1. bare TiN(100) vs. amorphous SiO2 (4.1 OH nm⁻²), initial uptake of bis(cyclopentadienyl)nickel with no inhibitor, precursor partial pressure 10 Pa: transition-state theory on r2SCAN+rVV10 (no better than guessing on published processes) (remark: this method missed its lab check on sticking probabilities; first steps on ideal surfaces, not a film's selectivity; one patch of a glass that a learned potential made; the slab has a lower form; this approach missed its lab check on selectivity; uptake on TiN(100) may be too high) log10 of the uptake rate on TiN(100) over that on SiO2 (150 °C) 6.2, log10 of the uptake rate on TiN(100) over that on SiO2 (250 °C) 5.8, log10 of the uptake rate on TiN(100) over that on SiO2 (350 °C) 5.4